r2SCAN predicts that La4Al2O (I4/mmm) has a density of states within about 0.2 eV of the Fermi energy of 0.688 states/eV per atom.
AM05 predicts that PbHgSSe (Cm) (remark: doubtful: it includes the strain energy of another functional's geometry) has a formation enthalpy of -0.27 eV/atom.